Sn2GeSi (space group No. 160), (11-20) surface, 4.3-Å-thick slab passivated with hydrogen by DFT-PBE -> electron affinity χ 3.34 eV
Pd2Ni3 (space group C2/m), (100) surface, 3.7 Å film by DFT-PBEsol -> total magnetic moment per atom 0.65 μ_B/atom
ScInN2 (space group No. 166) by hybrid DFT (HSE06) -> calculated largest energy gap near the Fermi level 2.150 eV, calculated highest occupied to lowest unoccupied eigenvalue gap 2.150 eV
Fe2CoNiB2 (space group No. 8) by DFT-PBE -> electronic density of states near the Fermi level (within about 0.4 eV) 0.834 states/eV per atom, spin polarization around the Fermi energy -38.60 %, maximum local spin moment 2.004 μ_B
W2Mo (space group No. 139), (0 0 1) surface, 4.7 Å thin film by DFT (r2SCAN) (remark: doubtful: it includes the strain energy of another functional's geometry) -> E_surf 4.54 J/m²
ZrPtGe (space group F-43m), (110) surface, 10.8 Å film by WC (remark: doubtful: it includes the strain energy of another functional's geometry) -> E_surf 2.21 J/m²
HfZr2N3 (space group No. 164), (10-10) surface, 11.1 Å thin film by DFT (LDA) -> vacuum work function 4.01 eV
CuSi2N3 (space group No. 36), (1 1 0) surface, 9.5 Å thin film by DFT-PBEsol -> electron affinity χ 2.55 eV